First-principles data

crystal  space group  functional  ΔEf [eV/atom]
In₂Ga₃  R-3m  r2SCAN  0.09
LiEu₂RhN₂  Pmmm  r2SCAN  -0.80
BaCe(PO₄)₂  C2/c  r2SCAN  -3.08
Ca₂MgCl₆  C2/m  r²SCAN+rVV10  -2.57
C₂₄H₄₀CoN₂Si₂  P-1  r²SCAN+rVV10  -0.08
C₁₁H₁₂ClF₃N₂O₂RuS  P-1  r²SCAN+rVV10  -0.36
Y₅Cu₂Au  I4/mcm  r2SCAN  -0.34
V₂CoGe  P2₁/m  r2SCAN  -0.28